Q: What does r2SCAN on r2SCAN+rVV10 geometries give for a polar o-phase (Pca21) Hf0.5Zr0.5O2 (010) film with 4 layers of metal ions and vacuum on both sides (Ps along c, interleaved Hf and Zr atomic layers, double-sided H2O adsorption, 2 per side per 27 Å² cell) (remark: not checked against measurements; sensitive to the arrangement of H)?
A: The abs. face-to-face vacuum-level offset is 0.00 eV.

Q: What does ωB97M-V//PBE0-D3(BJ) give for the gas-phase reaction InH2(NEt2) → InH2(NHEt) + C2H4 (remark: not checked against measurements)?
A: The reaction enthalpy at 298 K is 72.6 kJ mol⁻¹, the ΔGr at 298 K and 1 bar is 23 kJ mol⁻¹, the ΔGr at 500 K and 1 bar is -11 kJ mol⁻¹ and the ΔGr at 700 K and 1 bar is -46 kJ mol⁻¹.

Q: What does HSE06-D3//r2SCAN+rVV10 give for SiHMe3 adsorbed on a free monolayer of h-BN (molecularly adsorbed at 0.74 per nm²) (remark: not checked against measurements)?
A: The adsorption energy E_ads (negative = exothermic) is -0.37 eV.

Q: What does binary-encounter-Bethe (BEB) theory on Hartree-Fock orbitals with an ωB97M-V threshold give for gaseous LaI2 (name: lanthanum diiodide) (remark: not checked against measurements; Hartree-Fock's electronic state may differ from DFT's)?
A: The total electron-impact ionization cross section at 8 eV is 0.879 Å², the total electron-impact ionization cross section at 10 eV is 1.60 Å², the total electron-impact ionization cross section at 12 eV is 4.16 Å², the total electron-impact ionization cross section at 15 eV is 7.83 Å², the total electron-impact ionization cross section at 20 eV is 11.9 Å² and the total electron-impact ionization cross section at 30 eV is 15.7 Å².

Task: estimate the LAK on r2SCAN geometries result for a Ga atom (neighbours O at 1.81, 1.86, 1.86 and 1.86 Å; nearest metal Ga at 2.78 Å; 4.67 Å from the defect) at an O vacancy (charge +1; the missing O was bonded to 3 Ga; nearest metals Ga at 1.7 Å, Ga at 2.5 Å, Ga at 2.6 Å, Ga at 3.6 Å and Ga at 3.6 Å) in amorphous Ga2O3 (remark: a learned potential made the glass; this form is never the stable one in HSE06).
Answer: s-like net spin within the atom's PAW radius 0.002 electrons, p-orbital spin population in the atom's PAW sphere 0.002 electrons and spin-up minus spin-down d occupation in the atom's PAW sphere 0.001 electrons

Task: estimate the r2SCAN+rVV10 with HSE06 band edges result for strontium at the tungsten position (Sr_W) in 2H-tungsten diselenide (P6_3/mmc) (remark: a further charge may be stable).
Answer: most positive stable charge 0.00 e and lower limit of the stable charge states -2 e

Task: estimate the r2SCAN+rVV10//rev-vdW-DF2 result for Ni(PF3)4(g) + SiH2Cl2(g) → NiSi(s) + 4 PF3(g) + 2 HCl(g) (remark: this method missed its lab check, putting depositions too far uphill).
Answer: ΔE_elec of reaction 3.16 eV, reaction free energy ΔG(T = 200 °C, pi = 1 bar for each gas) 0.08 eV, reaction free energy ΔG(T = 300 °C, pi = 1 bar for each gas) -0.50 eV and reaction free energy ΔG(T = 400 °C, pi = 1 bar for each gas) -1.07 eV

Q: What does detailed balance with unit sticking on RPBE//rev-vdW-DF2 give for Al(C2H5)I2 on the Al-terminated (001) surface of θ-phase CuAl2 (remark: the same calculation in rev-vdW-DF2 missed its lab check on binding energies)?
A: The base-10 logarithm of the desorption rate constant in s⁻¹ at 200 °C is 7.0, the base-10 logarithm of the desorption rate constant in s⁻¹ at 300 °C is 8.8 and the base-10 logarithm of the desorption rate constant in s⁻¹ at 400 °C is 10.0.

Q: What does rev-vdW-DF2 give for cyclo[CH2CHCHCHCHCH] adsorbed on Si-terminated tetragonal MoSi2(112)?
A: The Bader net charge Q_ads is -1.61 e, the ΔΦ upon adsorption (1 adsorbate per 1.24 nm²) is -0.26 eV and the highest-frequency harmonic mode of the adsorbate is 3067 cm^-1.

Task: estimate the hybrid DFT (HSE06) result for C on Si's site next to a vacancy of Si in zinc-blende SiGe (F-43m) (an ordered alloy, charge -1, spin 1/2, about Cs symmetry, nucleus: Si with 4 Ge at 2.39 to 2.45 Å, 2.42 Å from the atom with the most spin, mean of 2 alike) (remark: the ground state is unsure; may be spin-contaminated).
Answer: Voronoi atomic spin population ρ 0.047 electrons, spin-up minus spin-down s occupation in the atom's PAW sphere 0.003 electrons, p-orbital spin population in the atom's PAW sphere 0.013 electrons and atomic d spin population ρd (PAW sphere) 0.002 electrons

Q: What does HSE06-D3//r2SCAN+rVV10 give for EtSH adsorbed on hydroxylated wurtzite ZnO(0001), with 5.6 bridging OH per nm² (coverage 0.92 per nm², reacted: split into C2H5S (on Zn) and H (on O), 1 S-H bond opened) (remark: not checked against measurements; the slab has an unscreened polarization field; other products may be lower)?
A: The ΔE_ads, reactive, from the gas phase (exothermic < 0) is -2.13 eV.

Q: What does RPBE-D3//r2SCAN+rVV10 give for SiMe3(OH) adsorbed on amorphous Al2O3 with 7.2 OH per nm² (molecularly adsorbed at 0.90 per nm²) (remark: not checked against measurements; one small patch, and a learned potential made the glass; the surface is metastable, as it has a lower form)?
A: The adsorption energy E_ads (negative = exothermic) is -1.11 eV.

Task: estimate the B2GP-PLYP-D3(BJ)//ωB97X-D3(BJ) result for electron-impact ion-pair formation from gas-phase SnOF2 giving SnOF⁺ and F⁻ (remark: not checked against measurements; a ground state's spin is unsure).
Answer: thermodynamic threshold energy at 0 K 10.36 eV

Task: estimate the DFT (r2SCAN) result for interstitial Pt in α-quartz SiO2 (P3221) (net spin 1 μB at charge -1 and 0 μB at charge -2, in a metastable form at charge -2) (remark: one charge is never the lowest (negative U); such barriers missed their lab check, and real ones can be far lower).
Answer: ΔEb for electron capture, q = -1 (classical, from potential energy curves along the configuration coordinate) 0.03 eV, Marcus-theory energy barrier to electron capture, initial charge -1 0.00 eV and Marcus barrier for hole capture in charge state -2 2.28 eV

Task: estimate the RPBE on rescaled r2SCAN geometries result for interstitial N paired with Mo substituting for Cu in cubic copper (Fm-3m) (periodic simulation cell of 108 sites) (remark: not checked against measurements).
Answer: Eb of the most stable configuration found (Eb > 0 for attraction) 1.409 eV

Task: estimate the r2SCAN+rVV10 result for double-layer InSe with no interlayer rotation at the halfway point of the slip between AbbA BccB and AbbA CaaC stacking orders (with +4% biaxial strain applied, stacking notation starts at the bottom, capitals mark anions) (remark: not checked against measurements).
Answer: relative energy with respect to AbbA BccB stacking 25.70 meV per unit cell and van der Waals gap (distance between facing atomic planes) 3.193 Å